First-principles data

HSEsol gives Zr6InSi (P-6m2, No. 187) a calculated energy band gap of 0.00 eV.
r²SCAN predicts that Mo7Co6 (R-3m, No. 166) has a unit cell dimension a of 4.763 Å, a cell parameter along the c axis of 25.60 Å, a mass per unit volume of 10.15 g cm⁻³, an average nearest-neighbor distance ⟨d_NN⟩ of 2.461 Å, a shortest center-to-vertex distance in the Co coordination polyhedron of 2.334 Å and a distance from Co to its farthest first-shell neighbor of 2.898 Å.